Calculated properties

Compound & Space group & System & Method & Remark & Surface energy per unit area [J m⁻²] \\
\hline
BO2SeY & Cmc2_1, #36 & (1 0 0) slab, 5.6 Å film & DFT (PBEsol) & - & 0.40 \\
fluorite-type samarium dihydride & - & (1 1 1) slab, 9.4 Å film & DFT (PBEsol) & - & 0.66 \\
CaFHO & Pmn2_1, #31 & (1 0 0) slab, 10.6 Å film & r2SCAN+rVV10 & - & 0.96 \\
Zr2Mo3Si4 & P21/c & (010) surface, 6.7 Å film & r2SCAN meta-GGA & - & 2.36 \\
RbKSe5 & Cm & (010) surface, 16.8 Å film & PET-OMat-S (machine-learned potential) & - & 0.17 \\
C2Ge2Si3Sn & Fmm2, #42 & (1 1 0) slab, 12.3 Å film & DFT (PBEsol) & - & 0.96 \\
Hf4MoPd & P4/mmm, #123 & (1 1 0) slab, 11.7 Å film & HSE06 hybrid DFT & doubtful: it includes the strain energy of another functional's geometry & 1.82 \\
BeHgS2 & Pmn2_1, #31 & (1 0 0) slab, 5.5 Å film & PET-OMat-S (machine-learned potential) & - & 0.24 \\
CKNSe & P2_1/c, #14 & (0 1 0) slab, 11.2 Å film & PET-MAD-S 1.6 (machine-learned potential) & - & 0.15 \\
MgZrNi2 & Fm-3m & (110) surface, 6.6 Å film & SevenNet-0 (machine-learned potential) & - & 1.31 \\
Au3CuMg4 & R-3m, #166 & (11-20) slab, 4.6 Å film & MACE-MPA-0 (machine-learned potential) & - & 0.74 \\
Cu2Pt & P-3m1, #164 & (11-20) slab, 5.3 Å film & HSE06 hybrid DFT & doubtful: it includes the strain energy of another functional's geometry & 1.79 \\
PdGaO2 & R-3m & (11-20) surface, 5.9 Å film & vdW-DF3-opt2 & doubtful: it includes the strain energy of another functional's geometry & 1.42 \\
Sc4AgCu2Ga & R-3m & (10-10) surface, 4.0 Å film & r2SCAN+D3(BJ) & - & 1.72 \\
Al3Ga2Sb5 & I-4m2, #119 & (1 0 0) slab, 6.5 Å film & r2SCAN meta-GGA & - & 0.65 \\
MoW8 & I4/mmm, #139 & (1 1 0) slab, 20.0 Å film & PET-OMat-S (machine-learned potential) & - & 3.17 \\
Ge3LaRu & I4mm, #107 & (1 0 0) slab, 6.6 Å film & optB88-vdW & doubtful: it includes the strain energy of another functional's geometry & 1.16 \\
Ga3Al2N2As3 & R3m & (11-20) surface, 5.5 Å film & r2SCAN meta-GGA & - & 0.51 \\
Ge2PdSr2 & C2/m, #12 & (0 1 0) slab, 8.8 Å film & r2SCAN meta-GGA & - & 0.85 \\
Mg2PtSn & P6_3/mmc, #194 & (0001) slab, 12.6 Å film & PET-OMat-S (machine-learned potential) & - & 0.84 \\
Ge2MoO6 & C2/c, #15 & (0 0 1) slab, 5.3 Å film & SevenNet-l3i5 (machine-learned potential) & - & 0.77 \\
lead metastannate (PbSnO3) & R-3, #148 & (11-20) slab, 8.2 Å film & r2SCAN+rVV10 & - & 0.93 \\
NiPdSn & P2_1/m, #11 & (0 0 1) slab, 12.4 Å film & PET-OMat-S (machine-learned potential) & - & 0.73 \\
Ag2ScY3 & P4/mmm, #123 & (1 1 0) slab, 10.1 Å film & PET-MAD-S 1.6 (machine-learned potential) & - & 1.03 \\